Computed values

formula; space group; system; method; remark; ⁸⁹Y HFC principal value (smallest in magnitude) [MHz]; ⁸⁹Y principal hyperfine coupling constant (intermediate in magnitude) [MHz]; ⁸⁹Y principal hyperfine coupling constant (largest in magnitude) [MHz]
cubic Y2O3; Ia-3, no. 206; missing Y atom (VY), charge +1, spin 1, on the Y site with 6 O at a mean 2.28 Å, about C1 symmetry, nucleus: Y with 6 O at 2.21 to 2.33 Å, 2.28 Å from the atom with the most spin; DFT-HSE06; "the state is in doubt; the isotropic part lacks core polarization"; 3.13; 3.21; 3.56